{"formula": "cubic hafnium cobalt germanide Hf4Co7Ge6", "sg": "Im-3m, cubic", "case": "+2.4% biaxial strain in the (110) plane, other dimensions held", "xc": "DFT (r2SCAN)", "remark": "doubtful: the average over energy may be far from the value at the Fermi level itself, and can even change the other way", "average DOS within approximately ±0.4 eV of the Fermi level [states/eV per atom]": 0.424}
{"formula": "Ga1 In1 S1 Se1", "case": "two-dimensional crystal, +1.2% uniaxial strain in its plane, at right angles to a shortest lattice vector", "xc": "DFT (PBE)", "strain energy Es [meV per atom]": 0.537, "σ2D (uniaxial, tensile positive) [N/m]": 0.601}
{"formula": "monoclinic indium gallium phosphide InGaP2", "sg": "Cm, monoclinic", "case": "+1.5% uniaxial strain along [100], other dimensions held", "xc": "DFT (PBEsol)", "hole effective mass (harmonic mean over directions) [m0]": 0.160}
{"formula": "MgTiO3", "sg": "R3m", "measured": "MgTiO3 (geikielite, R-3): band gap = 3.7 eV", "xc": "HSE03", "computed minimum direct band gap [eV]": 4.483}
{"formula": "orthorhombic intermetallic FePtCo", "sg": "Imm2, orthorhombic", "xc": "PBE+rVV10L", "net spin moment [Bohr magnetons per atom]": 1.63}
{"formula": "trigonal magnesium cadmium zinc oxide Mg2CdZnO4", "sg": "P3m1, trigonal", "xc": "DFT (PBEsol)", "volume per atom [Å3/atom]": 12.9}
{"formula": "orthorhombic manganese platinum telluride MnPtTe2", "sg": "Imm2, orthorhombic", "case": "+3.6% biaxial strain in the (001) plane", "xc": "DFT (PBEsol)", "remark": "doubtful", "strain energy Es [meV per atom]": 16.21}
{"formula": "hexagonal GaN (gallium nitride)", "sg": "P63/mmc, hexagonal", "case": "at 6 GPa", "xc": "rVV10", "relative volume change [%]": -13.23}